{"compound": "interface-adjacent H interstitial in the Si₃N₄/GaN(1-100) heterostructure", "system": "4.6 Å into the amorphous Si3N4 from interface 2, bonded to 1 N at charge +1, bonded to 1 Si at charge -1", "method": "TASK", "remark": "one site in one model; the same calculation in HSE06 missed its lab check", "effective U for charge state 0 [eV]": -4.62}
{"compound": "Ga-site vacancy close to the Al₂SiO₅/GaN(0001) interface", "system": "3.5 Å into the GaN from interface 1, the Ga face, (0001), of GaN against Al2SiO5, at a site bonded to 4 N", "method": "HISS", "remark": "one site in one model; the defect moves or rebonds away from this site; includes a wider rearrangement of the stack; not converged with the cell's size; the same calculation in HSE06 missed its lab check", "effective U for charge state +2 [eV]": 0.64, "effective U for charge state +1 [eV]": 0.10}
{"compound": "V_Si near the SiO₂/4H-SiC(1-100) interface", "system": "1.0 Å into the 4H-SiC from interface 1, at a site bonded to 3 C + 1 O", "method": "HISS", "remark": "one site in one model; the defect moves or rebonds away from this site; includes a wider rearrangement of the stack; the same calculation in HSE06 missed its lab check", "effective U for charge state +1 [eV]": 0.98, "effective U for charge state 0 [eV]": 0.50}
{"compound": "interstitial O near the a-HfO₂/a-InGa₃Zn₂O₈ interface", "system": "0.0 Å into the amorphous HfO2 from interface 2, bonded to 2 O at charge +2, bonded to 2 Hf + 1 In + 1 Zn at charge -2", "method": "HISS", "remark": "one site in one model; includes a wider rearrangement of the stack; the defect moves or rebonds away from this site; not converged with the cell's size; the same calculation in HSE06 missed its lab check", "effective U for charge state -1 [eV]": -0.45}